Calculated properties

At the ωB97M-V/C-PCM//B3LYP-D4 level, the aqueous cleavage of the Ge-Ge bond of Ge(GeH3)(OH)F-GeH3 (a cluster model of germanium) by HF2⁻ (3 further explicit waters, etchant at 1 mol/L, associative path) (remark: this method missed its lab check; the change with temperature is unreliable; ωB97M-V's barriers for Ge and SiGe are far above those from measured etch rates) shows a log10 of the Eyring rate per bond in s⁻¹ (80 °C, 1 mol/L of etchant) of -7.7.
According to r2SCAN-D4/SMD//B3LYP-D4, Si-O bond breaking by HF(aq) in SiO2 modeled as a SiF3-OSi(OH)3 cluster (2 extra explicit H2O, [etchant] = 1 M, associative pathway) (remark: this method missed its lab check; the change with temperature is unreliable) has a log10 of the Eyring rate per bond in s⁻¹ (80 °C, 1 mol/L of etchant) of 6.5.
According to r2SCAN-D4/SMD//B3LYP-D4, the aqueous Si-Si bond oxidation reaction SiH(SiH3)2-SiH3 + H2O2 (cluster model of silicon) (2 extra explicit H2O, [etchant] = 1 M, multistep oxidation pathway) (remark: this method missed its lab check; the change with temperature is unreliable) has a log10 of the Eyring rate per bond in s⁻¹ (80 °C, 1 mol/L of etchant) of -6.3.
According to PBE0-D3(BJ)/SMD//B3LYP-D4, the rupture of the Si–Cl bond of the post-halogen-etch silicon model cluster Si(SiH3)3–Cl by HF(aq) (4 extra explicit H2O, [etchant] = 1 M, associative pathway) (remark: this method missed its lab check; the change with temperature is unreliable) has a log10 of the Eyring rate per bond in s⁻¹ (80 °C, 1 mol/L of etchant) of 4.2.
At the r2SCAN-D4/SMD//B3LYP-D4 level, the aqueous cleavage of the Si-H bond of SiH(NH2)2-H (a cluster model of hydrogen-rich nitride or polysilazane) by F⁻ (3 extra explicit H2O, [etchant] = 1 M, associative pathway) (remark: this method missed its lab check; the change with temperature is unreliable) shows a log10 of the Eyring rate per bond in s⁻¹ (80 °C, 1 mol/L of etchant) of 0.9.
According to PBE0-D3(BJ)/SMD//B3LYP-D4, Ga-As bond breaking by HBr(aq) in GaAs modeled as a GaCl2(H2O)-AsH2 cluster (explicit solvation by 3 extra waters, 1 molar etchant in preassociated form, bond from metal to entering group formed first) (remark: this method missed its lab check; the change with temperature is unreliable; the metal has fewer neighbors than in many solids, so may react far more easily than its film; the metal may hold too few waters; ωB97M-V's barriers on metals are below measured ones) has a log10 of the Eyring rate per bond in s⁻¹ (80 °C, 1 mol/L of preassociated etchant) of 6.0.
At the LC-ωPBE-D3(BJ)/SMD//B3LYP-D4 level, the aqueous cleavage of the Si-O bond of Si(OH)3-OB(OH)3⁻ (a cluster model of borosilicate glass) by two HF (3 additional explicit water molecules, 1 M preassociated etchant, associative pathway) (remark: this method missed its lab check; the change with temperature is unreliable) shows a log10 of the Eyring rate per bond in s⁻¹ (80 °C, 1 mol/L of preassociated etchant) of 3.6.
According to PBE0-D3(BJ)/SMD//B3LYP-D4, the aqueous oxidation of the Si-Si bond of SiF2-Si on an edge of a ten-atom cage cut from silicon and capped with H, as on a (100) face (a cluster model of silicon) by H2O2 with NH3 (3 further explicit waters, etchant at 1 mol/L, its parts already together, multistep oxidation) (remark: this method missed its lab check; the change with temperature is unreliable) has a log10 of the Eyring rate per bond in s⁻¹ (80 °C, 1 mol/L of preassociated etchant) of 5.4.
According to ωB97M-V/C-PCM//B3LYP-D4, the aqueous-phase cleavage of the SiH2-Si backbond by HF on an edge of the H-capped Si10 cage model of Si(100) (3 extra explicit H2O, [etchant] = 1 M, associative pathway) (remark: this method missed its lab check; the change with temperature is unreliable; rough, as its top isn't a saddle) has a log10 of the Eyring rate per bond in s⁻¹ (80 °C, 1 mol/L of etchant) of -5.8.
At the PBE0-D3(BJ)/SMD//B3LYP-D4 level, the aqueous cleavage of the Ti-N bond of Ti(OH)3-NHTi(OH)3 (a cluster model of the oxidised surface of a nitride of Ti) by OH⁻ (3 further explicit waters, etchant at 1 mol/L, hydrolysis) (remark: this method missed its lab check; the change with temperature is unreliable; the metal has fewer neighbors than in many solids, so may react far more easily than its film; the metal may hold too few waters; ωB97M-V's barriers on metals are below measured ones; forms with a further bridge, which can be much lower, were left out) shows a log10 of the Eyring rate per bond in s⁻¹ (80 °C, 1 mol/L of etchant) of 12.1.
At the DLPNO-CCSD(T)/CBS//B3LYP-D4 plus ωB97M-V/SMD solvation level, the aqueous oxidation of the Ga-P bond of Ga(OH)2(H2O)-PH2 (a cluster model of GaP) by H2O2 (3 further explicit waters, etchant at 1 mol/L, multistep oxidation) (remark: this method missed its lab check; the change with temperature is unreliable; the metal has fewer neighbors than in many solids, so may react far more easily than its film; the metal may hold too few waters; ωB97M-V's barriers on metals are below measured ones) shows a log10 of the Eyring rate per bond in s⁻¹ (80 °C, 1 mol/L of etchant) of -1.2.
At the LC-ωPBE-D3(BJ)/SMD//B3LYP-D4 level, cleavage of the Si–O bond of Si(CH3)2(OH)–OSiH3 in water by HO2⁻ acting without breaking its own O–O bond (cluster model of a low-k organosilicate dielectric) (3 extra explicit H2O, [etchant] = 1 M, associative pathway) (remark: this method missed its lab check; the change with temperature is unreliable) shows a log10 of the Eyring rate per bond in s⁻¹ (80 °C, 1 mol/L of etchant) of 2.3.
According to ωB97M-V/C-PCM//B3LYP-D4, silicon cluster Si(SiH3)F2-H: Si-H cleavage by aqueous F⁻ with NH4⁺ (3 additional explicit water molecules, 1 M preassociated etchant, associative pathway) (remark: this method missed its lab check; the change with temperature is unreliable) has a log10 of the Eyring rate per bond in s⁻¹ (80 °C, 1 mol/L of preassociated etchant) of -1.3.
According to r2SCAN-D4/SMD//B3LYP-D4, the aqueous cleavage of the Ge-O bond of Ge(OH)3-OGe(OH)3 (a cluster model of GeO2) by oxalic acid (3 further explicit waters, etchant at 1 mol/L, associative path) (remark: this method missed its lab check; the change with temperature is unreliable) has a log10 of the Eyring rate per bond in s⁻¹ (80 °C, 1 mol/L of etchant) of 4.5.
According to DLPNO-CCSD(T)/CBS//B3LYP-D4 plus ωB97M-V/SMD solvation, the rupture of the Si–N linkage upon HF2⁻ attack on Si(NH2)3–NH2 (a molecular model of silicon nitride) in aqueous media (1 extra explicit H2O, 1 M etchant, associative mechanism) (remark: this method missed its lab check; the change with temperature is unreliable; with so few waters the barrier may be far off; ωB97M-V's Si-N barriers are far below those from measured etch rates) has a log10 of the Eyring rate per bond in s⁻¹ (80 °C, 1 mol/L of etchant) of 2.1.
According to ωB97M-V/C-PCM//B3LYP-D4, Ge-O bond breaking by HCl(aq) in GeO modeled as a Ge(OH)-OGeOH cluster (3 additional explicit water molecules, 1 M preassociated etchant, associative pathway) (remark: this method missed its lab check; the change with temperature is unreliable) has a log10 of the Eyring rate per bond in s⁻¹ (80 °C, 1 mol/L of preassociated etchant) of 8.4.
According to ωB97M-V/C-PCM//B3LYP-D4, the attack of two HF on the Si-C bond of SiF3-CH2SiH3 (cluster model for SiC or SiCO) in water (3 additional explicit water molecules, 1 M preassociated etchant, associative pathway) (remark: this method missed its lab check; the change with temperature is unreliable) has a log10 of the Eyring rate per bond in s⁻¹ (80 °C, 1 mol/L of preassociated etchant) of -11.7.
At the LC-ωPBE-D3(BJ)/SMD//B3LYP-D4 level, F⁻ attack on a TiF3-OTi(OH)3 cluster representing TiO2 with Ti–O bond rupture in aqueous medium (3 additional explicit waters, etchant concentration 1 mol/L, via initial coordination of the entering group to the metal) (remark: this method missed its lab check; the change with temperature is unreliable; the metal has fewer neighbors than in many solids, so may react far more easily than its film; the metal may hold too few waters; ωB97M-V's barriers on metals are below measured ones; forms with a further bridge, which can be much lower, were left out) shows a log10 of the Eyring rate per bond in s⁻¹ (80 °C, 1 mol/L of etchant) of 5.5.
According to ωB97M-V/C-PCM//B3LYP-D4, the aqueous cleavage of the Si-H bond of Si(OSiH3)2(SiH3)-H (a cluster model of silicon's native oxide) by acid hydrolysis with H3O⁺ (3 further explicit waters, etchant at 1 mol/L, direct path with no adduct) (remark: this method missed its lab check; the change with temperature is unreliable; probably too high, as the hydronium must stay beside the bond) has a log10 of the Eyring rate per bond in s⁻¹ (80 °C, 1 mol/L of etchant) of -7.6 and a log10 of the Eyring rate per bond in s⁻¹ (160 °C, 1 mol/L of etchant) of -5.6.
According to LC-ωPBE-D3(BJ)/SMD//B3LYP-D4, the cleavage of the Si-N bond in Si(NH2)2(OH)-NH2 (Si3N4 cluster model) by aqueous HF in the presence of HCl (3 additional explicit water molecules, 1 M preassociated etchant, associative pathway) (remark: this method missed its lab check; the change with temperature is unreliable; ωB97M-V's Si-N barriers are far below those from measured etch rates) has a log10 of the Eyring rate per bond in s⁻¹ (80 °C, 1 mol/L of preassociated etchant) of 6.2.
According to ωB97M-V/C-PCM//B3LYP-D4, the aqueous cleavage of the Si-N bond of SiF2-NH in the ring SiF2NH(SiH2NH)3 (a cluster model of silicon nitride) by H3PO4 (3 further explicit waters, etchant at 1 mol/L, associative path) (remark: this method missed its lab check; the change with temperature is unreliable; ωB97M-V's Si-N barriers are far below those from measured etch rates) has a log10 of the Eyring rate per bond in s⁻¹ (80 °C, 1 mol/L of etchant) of 3.5 and a log10 of the Eyring rate per bond in s⁻¹ (160 °C, 1 mol/L of etchant) of 3.2.
According to ωB97M-V/C-PCM//B3LYP-D4, hydrolysis of the Ge–S bond in the GeS2 cluster model GeH2(OH)-SGeH3 by H2O in aqueous solution (in neat water with 3 additional explicit waters, associative route) (remark: this method missed its lab check; the change with temperature is unreliable; rough, as its top isn't a saddle) has a log10 of the Eyring rate per bond in s⁻¹ (80 °C, in pure water) of -2.0 and a log10 of the Eyring rate per bond in s⁻¹ (160 °C, in pure water) of -0.9.
At the ωB97M-V/C-PCM//B3LYP-D4 level, Zr-O bond breaking by HF(aq) in ZrO2 modeled as a Zr(OH)3-OZr(OH)3 cluster (2 additional explicit waters, etchant concentration 1 mol/L, via initial coordination of the entering group to the metal) (remark: this method missed its lab check; the change with temperature is unreliable; the metal has fewer neighbors than in many solids, so may react far more easily than its film; the metal may hold too few waters; ωB97M-V's barriers on metals are below measured ones; forms with a further bridge, which can be much lower, were left out) shows a log10 of the Eyring rate per bond in s⁻¹ (80 °C, 1 mol/L of etchant) of 1.8.
According to LC-ωPBE-D3(BJ)/SMD//B3LYP-D4, the Si-N bond-breaking reaction in wet etching of silicon nitride by aqueous H3PO4 plus H3O⁺ (cluster model Si(NHSiH3)2(NH2)-NHSiH3) (3 additional explicit water molecules, 1 M preassociated etchant, associative pathway) (remark: this method missed its lab check; the change with temperature is unreliable; ωB97M-V's Si-N barriers are far below those from measured etch rates) has a log10 of the Eyring rate per bond in s⁻¹ (80 °C, 1 mol/L of preassociated etchant) of 6.9 and a log10 of the Eyring rate per bond in s⁻¹ (160 °C, 1 mol/L of preassociated etchant) of 7.6.
According to LC-ωPBE-D3(BJ)/SMD//B3LYP-D4, the splitting of SiH(GeH3)2-GeH3 (model cluster for SiGe) at its Si–Ge bond by the OH⁻ anion together with the N(CH3)4⁺ cation in aqueous medium (3 additional explicit water molecules, 1 M preassociated etchant, associative pathway) (remark: this method missed its lab check; the change with temperature is unreliable; ωB97M-V's barriers for Ge and SiGe are far above those from measured etch rates) has a log10 of the Eyring rate per bond in s⁻¹ (80 °C, 1 mol/L of preassociated etchant) of 3.3.
According to LC-ωPBE-D3(BJ)/SMD//B3LYP-D4, aqueous-phase Ge–H scission of GeH3-H by the NH2O⁻ ion (3 extra explicit H2O, [etchant] = 1 M, direct route, no adduct) (remark: this method missed its lab check; the change with temperature is unreliable; a lower path may exist; ωB97M-V's barriers for Ge and SiGe are far above those from measured etch rates) has a log10 of the Eyring rate per bond in s⁻¹ (80 °C, 1 mol/L of etchant) of -6.7.
At the PBE0-D3(BJ)/SMD//B3LYP-D4 level, the scission by aqueous HF2⁻ of the Zr–N bond in a Zr(OH)3-NHZr(OH)3 cluster modeling the oxidized surface of zirconium nitride (3 additional explicit waters, etchant concentration 1 mol/L, via initial coordination of the entering group to the metal) (remark: this method missed its lab check; the change with temperature is unreliable; the metal has fewer neighbors than in many solids, so may react far more easily than its film; the metal may hold too few waters; ωB97M-V's barriers on metals are below measured ones; forms with a further bridge, which can be much lower, were left out) shows a log10 of the Eyring rate per bond in s⁻¹ (80 °C, 1 mol/L of etchant) of 3.8.
According to ωB97M-V/C-PCM//B3LYP-D4, the aqueous cleavage of the Ga-O bond of Ga(OH)2(H2O)-OSn(OH)3 (a cluster model of an oxide of In, Ga, Zn or Sn, such as IGZO or ITO) by OH⁻ (extra explicit H2O: 3, etchant: 1 mol/L, reaction type: hydrolysis) (remark: this method missed its lab check; the metal has fewer neighbors than in many solids, so may react far more easily than its film; the metal may hold too few waters; ωB97M-V's barriers on metals are below measured ones; forms with a further bridge, which can be much lower, were left out) has a log10 of the Eyring rate per bond in s⁻¹ (25 °C, 1 mol/L of etchant) of 8.0.
At the LC-ωPBE-D3(BJ)/SMD//B3LYP-D4 level, OH⁻ attack on a WO2(OH)-OWO2OH cluster representing WO3 with W–O bond rupture in aqueous medium (1 further explicit water, etchant at 1 mol/L, hydrolysis) (remark: this method missed its lab check; the change with temperature is unreliable; the metal has fewer neighbors than in many solids, so may react far more easily than its film; the metal may hold too few waters; with so few waters the barrier may be far off; ωB97M-V's barriers on metals are below measured ones; forms with a further bridge, which can be much lower, were left out) shows a log10 of the Eyring rate per bond in s⁻¹ (80 °C, 1 mol/L of etchant) of 8.4.
According to DLPNO-CCSD(T)/CBS//B3LYP-D4 plus ωB97M-V/SMD solvation, the aqueous cleavage of the In-P bond of In(OH)2(H2O)-PH2 (a cluster model of InP) by acid hydrolysis with H3O⁺ (no further explicit waters, etchant at 1 mol/L, hydrolysis) (remark: this method missed its lab check; the change with temperature is unreliable; the metal has fewer neighbors than in many solids, so may react far more easily than its film; the metal may hold too few waters; with so few waters the barrier may be far off; ωB97M-V's barriers on metals are below measured ones) has a log10 of the Eyring rate per bond in s⁻¹ (80 °C, 1 mol/L of etchant) of -4.8 and a log10 of the Eyring rate per bond in s⁻¹ (160 °C, 1 mol/L of etchant) of -1.7.
According to LC-ωPBE-D3(BJ)/SMD//B3LYP-D4, the aqueous cleavage of the Si-O bond of Si(C2H5)(CH3)2-OSiH3 (a cluster model of a silylated oxide or low-k film) by HF2⁻ (3 further explicit waters, etchant at 1 mol/L, associative path) (remark: this method missed its lab check; the change with temperature is unreliable) has a log10 of the Eyring rate per bond in s⁻¹ (80 °C, 1 mol/L of etchant) of -2.8.
According to DLPNO-CCSD(T)/CBS//B3LYP-D4 plus ωB97M-V/SMD solvation, the aqueous cleavage of the Si-H bond of SiH(OH)2-H by OH⁻ (3 further explicit waters, etchant at 1 mol/L, associative path) (remark: this method missed its lab check; the change with temperature is unreliable) has a log10 of the Eyring rate per bond in s⁻¹ (80 °C, 1 mol/L of etchant) of 4.8.